First-principles data

When the (100) surface of NaLiTe (P4/nmm) (13.4 Å film) is calculated with r2SCAN, the valence band maximum below the vacuum level is 4.76 eV.
We ran HSE06 on Ba3Mn3Zn3Se8S (C2/m) (dopants on nearby sites) (remark: not the ground state) and found that its d_min(S–S) is 3.636 Å.
We ran PBEsol+DMFT on V substituting for Cd in Cu2CdSiS4 (Pmn21) (1 in 4) and found that its largest paramagnetic-state d-shell local moment at long times is 2.907 Bohr magnetons and its largest equal-time local magnetic moment of any d shell is 3.023 Bohr magnetons.
When a neutral Ag vacancy in Au5AgGa (P4/mmm) (28-atom cell) is calculated with PBEsol, the electronic DOS in a window of about ±0.4 eV centered on the Fermi energy is 0.321 states/eV per atom.
We ran SG4 on a (100)-oriented surface of Au7CuAl2 (I4/mmm) (6.2 Å thick) (remark: doubtful: it includes the strain energy of another functional's geometry) and found that its surface energy σ is 1.13 J m-2.
We ran HSE06 on a (001)-oriented surface of ZrO2 (C2/m) (13.0 Å thick) and found that its electron affinity (EA) is 3.36 eV. Experimentally, ZrO2 (phase not stated) has an electron affinity of 2.5 eV.
We ran PBEsol on the (001) surface of Pd8CuSi2 (Immm) (5.7 Å film) and found that its electronic DOS in a window of about ±0.2 eV centered on the Fermi energy is 0.812 states/eV per atom.
When neutral antisite germanium on the iridium sublattice (Ge_Ir) (10-fold site) in Ir5Ge7 (I4mm) (36 atoms/cell) is calculated with r2SCAN, the electronic DOS in a window of about ±0.4 eV centered on the Fermi energy is 0.201 states/eV per atom.
We ran PBEsol on Sb substituting for Se (5-fold site) in In4Se3S2 (C2/m) (11.1% Sb) and found that its electronic DOS in a window of about ±0.4 eV centered on the Fermi energy is 0.230 states/eV per atom.
When a tin substitutional on germanium (Sn_Ge) (5-fold site) in LaCoGe3 (I4mm) (on 1 of 15 sublattice sites) is calculated with r2SCAN, the energy of substitution is 0.57 eV.
We ran r2SCAN+rVV10 on a (100)-oriented surface of MoCo3 (Pmmn) (4.0 Å thick) (remark: doubtful) and found that its workfunction is 5.04 eV.
When a manganese substitutional on vanadium (Mn_V) in V2Cl3Br3 (P-62m) (on 1 of 6 sublattice sites) is calculated with BEEF-vdW, the electronic DOS in a window of about ±0.4 eV centered on the Fermi energy is 0.586 states/eV per atom, the spin polarisation of the electronic states near the Fermi level is 97.47 %, the net magnetic moment of the simulation cell (spin only) is 14 Bohr magnetons and the maximum site-projected spin moment is 4.112 Bohr magnetons.